According to PBEsol on rescaled r2SCAN geometries, an unsupported (110) film with a thickness of 1.09 nm, made of cubic TaN (Fm-3m) (7-monolayer film, J ∥ [001], 300 K) (remark: not checked against measurements) has a ballistic conductance per width of 11.1 G₀/nm, a ballistic conductance per cross-sectional area of 0.797 ×10¹⁵ S/m², a ratio to the bulk's ballistic conductance per area of 0.532, a ratio to the bulk's conductivity (at the same constant relaxation time) of 0.240 and a share of the ballistic conductance in the majority spin channel of 49 %.